Formula; Case; Theory; Remark; Result
a-InZnO (In:Zn = 2:1); In atom (bonded to 5 O at 2.10 to 2.28 Å), quenched sample no. 1, free of defects; r²SCAN with semicore states; "such values missed their lab check, which had only other elements; a learned potential made the glass"; quadrupole coupling C_Q of ¹¹⁵In 325 MHz
isolated P⁰–Cl⁰ atom pair; lowest electronic state found, relative to the separated-atom limit; scalar-relativistic CCSD(T); not checked against measurements; "interaction energy (1.6 Å apart) 0.217 eV; interaction energy (1.8 Å apart) -2.498 eV"
Rh(111) with adsorbed AlHCl2; -; r²SCAN+rVV10//rev-vdW-DF2; "the same calculation in rev-vdW-DF2 missed its lab check on binding energies; the slab's lower magnetic state isn't used"; "harmonic free energy of adsorption at 10 Pa (200 °C) -2.07 eV; harmonic free energy of adsorption at 10 Pa (300 °C) -1.82 eV; harmonic free energy of adsorption at 10 Pa (400 °C) -1.57 eV"
Cl interstitial in 2:3:1 (In:Ga:Zn) amorphous In-Ga-Zn oxide; EF at the CBM, referenced to ½Cl2; r²SCAN; "a learned potential made the glass; not checked against measurements"; standard deviation over sites of the formation energy (charge -1) 0.44 eV
hydroxylated monoclinic-phase HfO2 (-111), OH site density 2.3 per nm² terminal plus 2.3 per nm² bridging; reaction O-H* + SiH3(NSi2H6) → O-SiH3* + disilazane (first ligand exchange), surface cell area 1.31 nm²; HSE06-D3(BJ)//r²SCAN+rVV10; "not checked against measurements; other bonds change too"; "reaction energy (from the separated reactants to the separated products) -0.55 eV; reaction energy (from the separated reactants to the adsorbed products, before desorption) -1.19 eV; desorption energy of the gaseous product 0.64 eV"
Al2O3(0001) (α phase, clean surface); ordered monolayer of the alcohol C18H38O (R-OH → RO* + H*, R = octadecyl, H* on a surface anion), 3.41 molecules/nm², 2 per cell; rev-vdW-DF2; -; "number of gauche bonds in the tails 2 per cell; mean number of bonds to the surface 1 per molecule; mean bond length from the molecule's O to the surface's Al 1.73 Å"
TiCpCl3 adsorbed on Si-terminated C54-TiSi2(111); -; optB88-vdW//rev-vdW-DF2; the same calculation in rev-vdW-DF2 missed its lab check; "adsorption energy (negative if bound) -0.72 eV; formation energy (against Ti(s), CH4(g), HCl(g) and H2(g)) 0.18 eV"
0.5 ML O(3-fold hollow)/Mo(110)-(2×1); "C atom (in C2H6Ga; bonded to 3 H and Ga; one of 2 alike) of reacted GaMe3 (split into C2H6Ga (on O) and CH3 (on Mo)), at a coverage of 0.89/nm²"; PBEsol ΔSCF on r²SCAN+rVV10 geometries; "its lab check passed, but had no case like this; other products may be lower"; core-level C 1s binding energy (from the Fermi level, calibrated to one measured line) 283.94 eV
methylated a-SiO2 (SiOCH model) with 2.8 Si-CH3 and 1.4 OH per nm²; "reaction C-H* + RuO4 → C-(RuO4·H)* at a full inhibitor layer of (dimethylamino)dimethyl(octyl)silane (bound by SiMe2(nOct)(NMe2) + H* → SiC10H23* + C2H7N; 0.7 per nm²), A = 1.45 nm², P = 10 Pa"; transition-state theory on HSE06-D3(BJ)//r²SCAN+rVV10; "not checked against measurements; an unconfirmed saddle; one patch of a glass that a learned potential made; the product can fall back, so it assumes a further step that takes 1 s; the slab may have a lower form; with estimated vibrations"; "log10 of the net rate per site in s⁻¹, ignoring competing reactions (150 °C) -7.6; log10 of the net rate per site in s⁻¹, ignoring competing reactions (250 °C) -6.1; log10 of the net rate per site in s⁻¹, ignoring competing reactions (350 °C) -5.0"
an O vacancy with 2 N in place of 2 O beside it near the interface of amorphous HfO2 on amorphous In3GaZn2O8; 0.1 Å into the amorphous HfO2 from interface 1; HSE06; "one site in one model; one charge is only metastable; the glass itself may hold the carrier; the defect moves or rebonds away from this site; a nearby site is lower; a lower state of another sort isn't counted; includes a wider rearrangement of the stack; this method missed its lab check"; transition level above valence band of amorphous In3GaZn2O8 (+3/+2) 2.44 eV
pristine ruthenium (0001) substrate; "surface Ru atom (bonded to 9 Ru, and to C and O of the adsorbate; 0.1 Å above the adsorbate-free surface's top heavy atom) beside intact adsorbed acetone, at a coverage of 0.99/nm²"; r²SCAN on r²SCAN+rVV10 geometries; -; "Bader charge of Ru (ground state) 0.15 e; Bader charge of Ru (with the core hole, counting its charge) -0.16 e"
amorphous InGaZnO_x (In/Ga/Zn molar ratio 1/3/2); "O vacancy (charge +1; the missing O was bonded to 2 Ga and 1 Zn; nearest metals Ga at 1.9 Å, Ga at 1.9 Å, Zn at 2.8 Å, Ga at 3.2 Å and Ga at 3.3 Å)"; HSE06 on r²SCAN geometries; "not checked against measurements; a learned potential made the glass; this form is never the stable one in HSE06"; "standard deviation of the whole ESR pattern from In, Ga and H hyperfine splittings 49.2 mT; standard deviation of the whole ESR pattern from In, Ga and H hyperfine splittings (without the nucleus that adds most) 25.7 mT; participation ratio of the spin (as a share of a cell of about 170 atoms) 0.041"